DFT results

Compound	Space group	Theory	Formation energy from the elements [eV per atom]
HfS2BrCl	P1	r²SCAN+D3(BJ)	-1.57